Simulation summary

With r2SCAN+SOC, we obtain for La6PSb5 (space group C2/m) (remark: doubtful: it includes the strain energy of another functional's geometry) a ΔH<sub>f</sub> of -1.6 eV atom⁻¹.